Simulation summary

chalcostibite copper antimony disulphide, point defect S_Sb
functional: r2SCAN+rVV10 with HSE06 band edges
number of unpaired spins in charge state +1: 0.00
number of unpaired spins in charge state 0: 1
number of unpaired spins in charge state -1: 0.00

silver(I) permanganate [P21/c], point defect F_O, Wyckoff 4e, x = 0.23, y = 0.56, z = 0.48
functional: r2SCAN with HSE06 band edges
number of unpaired spins in charge state +1: 0.00
number of unpaired spins in charge state 0: 1
number of unpaired spins in charge state -1: 2

calcium magnesium diphosphate [P-1], point defect Mg_Ca
functional: r2SCAN with HSE06 band edges
number of unpaired spins in charge state +1: 1
number of unpaired spins in charge state 0: 0.00

P3Sr [C2/m], point defect S_P, 8j site at (0.15, 0.25, 0.99)
functional: r2SCAN with HSE06 band edges
number of unpaired spins in charge state +1: 0.00
number of unpaired spins in charge state 0: 1
number of unpaired spins in charge state -1: 0.00

baddeleyite-type titanium(IV) oxide [P21/c], point defect Cl_O, Wyckoff 4e, x = 0.44, y = 0.18, z = 0.65
functional: r2SCAN with HSE06 band edges
remark: further charges may be stable
number of unpaired spins in charge state +1: 0.00
number of unpaired spins in charge state 0: 1

YBi(PO4)2 [I-4m2], interstitial Bi
functional: r2SCAN with HSE06 band edges
remark: further charges may be stable
number of unpaired spins in charge state +3: 0.00
number of unpaired spins in charge state +2: 1
number of unpaired spins in charge state +1: 0.00
number of unpaired spins in charge state 0: 1
number of unpaired spins in charge state -1: 0.00
number of unpaired spins in charge state -2: 1

Ga2MgN4Si [I-42m], point defect C_N
functional: r2SCAN with HSE06 band edges
number of unpaired spins in charge state +2: 1
number of unpaired spins in charge state +1: 0.00
number of unpaired spins in charge state 0: 1
number of unpaired spins in charge state -1: 0.00

Ca4Nb2O9 [P21/c], point defect Ca_i
functional: r2SCAN with HSE06 band edges
remark: further charges may be stable
number of unpaired spins in charge state +2: 0.00
number of unpaired spins in charge state +1: 1

magnesium boronitride [P4/mmm], point defect Mn_Mg, Wyckoff position 1a (0, 0, 0)
functional: r2SCAN with HSE06 band edges
remark: further charges may be stable
number of unpaired spins in charge state +1: 4

Mo2O11P2 [Pnma], point defect W_Mo, Wyckoff 4c, x = -0.0, y = 0.25, z = 0.22
functional: r2SCAN with HSE06 band edges
number of unpaired spins in charge state +2: 0.00
number of unpaired spins in charge state +1: 1
number of unpaired spins in charge state 0: 0.00

CaGeO3 [I41/a], Sb on Ge's site, site 8d at 0 0 0.5
functional: r2SCAN with HSE06 band edges
number of unpaired spins in charge state +1: 0.00
number of unpaired spins in charge state 0: 1
number of unpaired spins in charge state -1: 0.00

aluminum(III) oxide [Pna21], point defect Mg_Al, Wyckoff position 4a (0.18, 0.66, 0.01)
functional: r2SCAN with HSE06 band edges
remark: further charges may be stable
number of unpaired spins in charge state 0: 1
number of unpaired spins in charge state -1: 0.00

lanthanum diarsenide [P21/c], point defect C_As, Wyckoff 4e, x = 0.28, y = 0.62, z = 0.45
functional: r2SCAN+rVV10 with HSE06 band edges
number of unpaired spins in charge state +1: 0.00
number of unpaired spins in charge state 0: 1
number of unpaired spins in charge state -1: 0.00

MgGa2SiAs4 [I-42m], V on Mg's site
functional: r2SCAN with HSE06 band edges
remark: further charges may be stable
number of unpaired spins in charge state +1: 2
number of unpaired spins in charge state 0: 3

bismuth metasilicate [Cmc21], point defect Cl_O, 8b site (0.25, 0.49, 0.22)
functional: r2SCAN with HSE06 band edges
remark: further charges may be stable
number of unpaired spins in charge state +1: 0.00
number of unpaired spins in charge state 0: 1

Al2InSb3 [Cc], point defect V_In
functional: r2SCAN+rVV10 with HSE06 band edges
number of unpaired spins in charge state +1: 0.00
number of unpaired spins in charge state -1: 0.00
number of unpaired spins in charge state -2: 1
number of unpaired spins in charge state -3: 0.00